First-principles data

A Co-for-C substitution (CoC) in Si2CN4 (Aea2, orthorhombic) was studied in r2SCAN with HSE06 band edges (remark: the carriers may be the host's own; a charge may not be stable; this method missed its lab check), where its lowest stable charge state equals -3 e.